- beta-Li3AsO4, +2.4% uniaxial strain parallel to [001]: SCAN hole conductivity effective mass (directional harmonic mean) 2.969 m₀
- tetragonal Li4PbN2 (I41/amd): PBE+D3(BJ) (remark: doubtful: the gap is so narrow that the bands may be inverted) hole conductivity effective mass (directional harmonic mean) 0.800 m₀
- ZrPtS4 (P2/m), -1.5% biaxial strain in the (100) plane: DFT (LDA) hole conductivity effective mass (directional harmonic mean) 0.467 m₀, strain energy Es 4.170 meV per atom, mean in-plane stress σ∥ (positive = tensile) -2.429 GPa
- trigonal LaLuO3 (P3m1): SCAN (remark: doubtful) hole conductivity effective mass (directional harmonic mean) 1.244 m₀